| compound | symmetry | system | method | remark | result |
|---|---|---|---|---|---|
| La₂TiIr₄Ge₃ | No. 21 | Mn atom occupying an Ir lattice site (site 1 of 3), site fraction 1/12 | r²SCAN | - | density of states within about 0.4 eV of the Fermi level 0.672 states/eV per atom; spin polarisation near the Fermi level -2.37 %; net spin moment of the cell 2.941 μB; largest spin moment on one atom 3.538 μB |
| Pd₃Au | No. 139 | neutral vacancy on the Pd sublattice (site 1 of 2), 32-atom simulation cell | r²SCAN | - | density of states within about 0.4 eV of the Fermi level 1.302 states/eV per atom |
| TaNbNi8Al2 | P-4m2 | - | r2SCAN+rVV10 | - | density of states within about 0.4 eV of the Fermi level 0.793 states/eV per atom; energy of mixing from NbNi4Al and TaNi4Al in the F-43m structure -0.263 meV/atom |
| Mg₁₄MnGa | No. 187 | neutral vacancy on the Mg sublattice (next to 10 Mg and 2 Mn), 48-atom simulation cell | rMS-RPBEl | - | density of states within about 0.4 eV of the Fermi level 0.416 states/eV per atom; spin polarisation near the Fermi level -19.67 %; largest spin moment on one atom 4.097 μB |
| FeIrO₄ | No. 109 | - | HSE06 | - | density of states within about 0.4 eV of the Fermi level 0.016 states/eV per atom; largest spin moment on one atom 1.792 μB |
| YRhPt₂ | No. 123 | - | PBEsol | - | density of states within about 0.4 eV of the Fermi level 0.836 states/eV per atom |
| AlB2-type chromium diboride | - | Sn atom occupying a Cr lattice site, Sn doping level: 5.56% | HSE12s | - | density of states within about 0.4 eV of the Fermi level 0.179 states/eV per atom; spin polarisation near the Fermi level 1.20 %; net spin moment of the cell 42.58 μB; largest spin moment on one atom 2.798 μB |
| AgSnF₆ | No. 2 | neutral vacancy on the Sn sublattice, 32-atom simulation cell | PBEsol | - | density of states within about 0.4 eV of the Fermi level 0.448 states/eV per atom |
| Rh₃NiZn₄ | No. 123 | - | TM | - | density of states within about 0.4 eV of the Fermi level 0.608 states/eV per atom |
| Pt₇Ag | No. 225 | neutral Pt on the Ag site, 32-atom simulation cell | PBEsol | - | density of states within about 0.4 eV of the Fermi level 1.297 states/eV per atom |
| ScFe6Ge4 | R-3m | Sb substituting for Ge (10-fold site), 1 in 16 | r²SCAN | not the ground state | density of states within about 0.4 eV of the Fermi level 0.506 states/eV per atom; spin polarisation near the Fermi level -25.67 %; net spin moment of the cell 62.84 μB; largest spin moment on one atom 2.800 μB |
| Ca₂ZnGa₇ | No. 115 | neutral C at an interstitial site, 30-atom simulation cell | HISS | - | density of states within about 0.4 eV of the Fermi level 0.187 states/eV per atom |